Simulation summary

Within r²SCAN+rVV10, AuSb2H4F16 (P-1, no. 2) is found to have a local magnetic moment on Au of 0.62 μ_B.
Zr6OsCl15 (Im-3m) was studied in r2SCAN, where its average spin moment per Zr atom including induced moments equals 0.15 μ_B.
AsTe2 (C2/m) was studied in r²SCAN+rVV10, where its Te 5p orbital occupancy per atom equals 4.0 and its Te 5p-band center vs. EF (occupied states) equals -2.85 eV.
Within r²SCAN+rVV10, La4AsN2Te2 (C2/m, no. 12) is found to have an n-type DOS effective mass of 5.9 m_0, an effective conduction band density of states (300 K) of 3.6e+20 cm⁻³, a spacing of the two lowest conduction bands in the spin channel of the CBM of 0.68 eV, a hole eff. mass of 4.2 m_0, a hole DOS mass mdh of 6.4 m_0 and an effective density of states for holes at T = 300 K of 4.1e+20 cm⁻³.